Computed values

## MnFeB [Cmcm], (101) surface
r2SCAN meta-GGA results
surface energy σ: 2.27 J/m^2

## LaBiZnO4 [P21/c]
r2SCAN+rVV10 results
average volume per atom: 14.6 Å3/atom